First-principles data

Cl in place of one Ti atom in the top plane of the Si/Ti-terminated C54-TiSi2(131) surface, Cl relaxes to an off-site position, axes chosen so that a < b < c; rev-vdW-DF2 (remark: this method missed its lab check on pure metals; metastable, as the impurity lies lower away from the site); substitutional formation energy E_f (μ_Cl from gaseous HCl minus 1/2 H₂, μ_Ti from bulk solid Ti): 0.42 eV